First-principles data

In$_{2}$SiS$_{3}$ (P$\bar{1}$) | an optimally tuned hybrid (PBE-based) | tuned short-range Fock exchange fraction α 38.4 % | spread of the WF selected for tuning 3.07 Å²
Ag$_{2}$InBS$_{4}$ (I$\bar{4}$) | an optimally tuned hybrid (PBE-based) | tuned short-range Fock exchange fraction α 26.8 % | spread of the WF selected for tuning 2.17 Å²